At the DFT-PBEsol level, orthorhombic Ba₂Pd₄GaSn intermetallic [Pmm2, no. 25] shows a mean linear thermal expansion at 300 K in the full quasi-harmonic approximation by PBEsol of 13.5 10⁻⁶/K and a share of the other modes' expansion at 300 K that stiffening modes cancel, by PBEsol of 1 %.